Computed values

When the reaction O-H* + Sn(NMe2)4 → O-Sn(NMe2)3* + HNMe2 (first ligand exchange) on hydroxylated m-HfO2(-111) with 2.3 terminal and 2.3 bridging OH groups per nm² (1.31 nm² cell) is calculated with rev-vdW-DF2//r2SCAN+rVV10 (remark: r2SCAN+rVV10 missed its lab check on barriers; the path ends above the lowest product, and the step's own rise may be far lower), the overall reaction barrier, maximum energy rise from any state to a subsequent state, including product desorption is 0.59 eV.
We ran rev-vdW-DF2//r2SCAN+rVV10 on the etch step *Ga + *OH + HF(g) + H2O(g) → *Ga-F + H2O(g) + H2O(g) (HF turning OH into H2O, with H2O as the proton's relay) on β-Ga2O3(010) covered by 5.8 terminal OH and 5.8 bridging OH groups per nm² (1.37 nm² cell) (remark: not checked against measurements; a barrierless path may exist; a better way to the gas may need less; a higher saddle may lie on the way; the saddle covers only a later part of the step) and found that its effective barrier (largest energy rise from an earlier to a later state along the pathway, including desorption) is 1.78 eV.